DFT results

formula & symmetry & method & mean bond length between the C site and its 4 nearest neighbours [Å] \\
\hline
CGeSi3 & C2/m & DFT (r2SCAN) & 1.949 \\
M-carbon (C) & C2/m & DFT (r2SCAN) & 1.547 \\